DFT results

Li13Ni6Ge5O21F3 (Cm) by r2SCAN => total magnetic moment per atom 0.0 μ_B/atom
(SF3)(BF4) (P21/m) by r²SCAN+rVV10 => density 2.35 g/cm3, ΔE vs. competing phases 19 meV/atom, atomisation energy per atom 4.10 eV atom⁻¹
PdPt2P6 (P21/c) by r²SCAN+rVV10 => total magnetic moment per atom 0.0 μ_B/atom
CsScTe2 (R-3m) by HSE06 => theoretical E_g (direct) 2.22 eV, density 4.99 g/cm3, ΔE vs. competing phases -13 meV/atom
Au4Be3 (I4/mmm) by phonons alone in r²SCAN, at 300 K => r2SCAN electron mean free path at 300 K 8.7 nm
NaAg5Si3O9 (P2_1/c) by r2SCAN => total magnetic moment per atom 0.0 μ_B/atom
Ba2Ni2Cu (Cmce) by r2SCAN => total magnetic moment per atom 0.0 μ_B/atom
CsCu2VTe4 (Ama2) by r²SCANh => theoretical VBM–CBM gap 1.3 eV
KBOF3 (P-1), element: O, hole: whole by r²SCAN, with a whole hole => energy of the first inflection in the oxygen K-edge XANES in the full core-hole (FCH) approximation 532.5 eV, position of the lowest-energy peak in the oxygen K-edge X-ray absorption spectrum calculated with a full 1s core hole 532.9 eV, absorption cross-section at the first O K-edge peak with a full core hole 4.178 Mb, energy of the strongest O K-edge peak (full core hole) 532.9 eV
BeMnF6 (R-3), temperature: 300 by Boltzmann equation in PET-OMat, on a structure that the potential relaxed and DFT didn't => mode-averaged relative phonon linewidth ⟨Γ/ω⟩ (MLFF + BTE, 300 K) 16.16 %
Mg17CoO18 (P-3m1) by r²SCAN+U => incompressibility 168 GPa
Co8As (I4/mmm) by r2SCAN => total magnetic moment per atom 1.6 μ_B/atom
CaCo2Sb2O8 (Cmce) by r²SCAN+U => largest atomic magnetic moment 2.59 μB, net magnetization 0.00 T, magnetic energy difference ΔE = E_other − E_FM (lowest-energy other order) -9 meV per magnetic atom
Th4CHS (Imma) by r2SCAN => volume 24 A^3/atom
CaMn(CO3)2 (R-3) by r²SCAN+U => formation energy -2.2 eV atom⁻¹
Ba2CaMg2As2F4 (I4/mmm) by r2SCAN => density 4.34 g/cm3, ΔE vs. competing phases 50 meV/atom, atomisation energy per atom 4.51 eV atom⁻¹